We ran PBEsol on r2SCAN geometries on a substitutional Bi impurity at the Ta site in TaB2 (No. 191) (remark: not checked against measurements) and found that its solution energy (against bulk Bi and bulk Ta) is 8.43 eV.
When S on O's site next to a vacancy of Hf in monoclinic HfO2 (P21/c) (charge -1, spin 1/2, on the O site with 3 Hf at a mean 2.08 Å, about C1 symmetry, nucleus: Hf with 7 O at 1.98 to 2.24 Å, 3.82 Å from the atom with the most spin) is calculated with r2SCAN on HSE06 geometries (remark: this charge is never the stable one), the net spin on the atom (in its Voronoi cell) is 0.010 electrons.
When an O atom (bonded to 1 Ga and 3 Zn; 3.70 Å from the defect) at interstitial H (charge -1; as a hydroxyl; nearest metals Zn at 2.5 Å, Zn at 2.7 Å, Zn at 2.8 Å, Zn at 2.8 Å and Ga at 3.0 Å) in amorphous In-Ga-Zn oxide (In:Ga:Zn = 1:1:4) is calculated with LAK on r2SCAN geometries (remark: such values missed their lab check; a learned potential made the glass; metals trap two of the electrons, and in HSE06 such forms are almost never as stable as charge +1), the quadrupole coupling C_Q of ¹⁷O is -2.59 MHz.
When an ordered monolayer of the alcohol C4H10O (R-OH → RO* + H*, R = butyl, H* on a surface anion) on clean alpha-Al2O3 (1-102) (2.74 molecules per nm², 2 per cell) is calculated with rev-vdW-DF2 (remark: this kind of calculation missed its lab check; such tilts were far too large; protons moved, so the layer isn't quite the equation's product), the mean tilt of the tails from the surface normal is 94 degrees.